Calculations on SnZnNa2Se4 (I-42m) with AM05 (remark: doubtful) yield a mean electron effective mass of 0.20 m_e.
With MS0, we obtain for NbMoSnC (P-3m1) a formation energy of -0.19 eV/atom.
Calculations on Zr2N2BrI (Pmm2) with DFT-LDA (remark: doubtful) yield a hole mass (harmonic mean over directions) of 0.424 m_e.
With MACE-MPA-0 (machine-learned potential), we obtain for Ca4Bi4O8IBr3 (Cm) (-1.5% biaxial strain in the (010) plane) an energy relative to the unstrained cell of 3.036 meV/atom and a mean in-plane stress, positive in tension of -1.557 GPa.